First-principles data

- amorphous InGaZnO4, O atom (of a hydroxyl; neighbours Zn at 1.96 Å (which has 4 O), Ga at 2.01 Å (4 O); H at 0.980 Å; 0.98 Å from the defect) at interstitial H (charge -1; as a hydroxyl; nearest metals Ga at 2.6 Å, Zn at 2.6 Å, Zn at 2.7 Å, In at 3.0 Å and Ga at 3.2 Å): LAK on r²SCAN geometries (remark: such values missed their lab check; a learned potential made the glass; it may ionize in a larger cell; metals trap two of the electrons, and in HSE06 such forms are almost never as stable as charge +1; includes a lasting rearrangement of the glass) electric quadrupole coupling constant C_Q of the O-17 nucleus 6.33 MHz, η (EFG) 0.88